Simulation summary

[GGA-PBEsol] Cd3SbBr3 (Pm), Ga substituting for Cd (site 1 of 3), 1 in 12 (remark: doubtful): substitution energy = 0.84 eV
[GGA-PBEsol] MgCd2S3 (P3m1), Bi substitutional on S (site 1 of 6), 1 in 18: substitution energy = 3.89 eV
[HSE06] Cu3In (C2/m), Al substituting for In, 1 in 8: substitution energy = -0.51 eV
[GGA-PBEsol] TaNO (C2/m), Re substitutional on Ta (next to 3 N and 3 O), 1 in 12 (remark: doubtful: it relaxed to a cell whose proportions differ from the given one's by over 8%): substitution energy = 5.13 eV
[GGA-PBEsol] In5Al3PSb7 (Pm), Bi substituting for Sb (site 4 of 7), 1 in 14: substitution energy = 0.41 eV
[HSE06] beta-magnesium molybdate, Hf substitutional on Mo (site 1 of 2), 1 in 4 (remark: doubtful: it includes the strain energy of another functional's geometry): substitution energy = 1.31 eV
[GGA-PBEsol] Lu2S2Te (Immm), Cl substituting for S, 1 in 10: substitution energy = 0.67 eV
[GGA-PBEsol] La2Ag2Al3 (C2/m), Zn substitutional on Al (5-fold site), 1 in 12: substitution energy = 0.21 eV